Calculated properties

compound, space group, theory, result
calcium aluminum nitride Ca3AlN3, Cmce, HSE06, calculated direct band gap 3.37 eV; calculated band gap with SOC 3.31 eV
BiGeSbO6, P-31c, HSE06, calculated direct band gap 4.17 eV; calculated band gap with SOC 3.18 eV; calculated E_g^dir (with SOC) 3.50 eV
bismuth copper tin sulfide BiCuSnS4, Imma, HSE06, calculated direct band gap 0.98 eV; calculated band gap with SOC 0.29 eV; calculated E_g^dir (with SOC) 0.98 eV
C5H5CoN5O3, P-1, r²SCAN+rVV10, calculated direct band gap 1.33 eV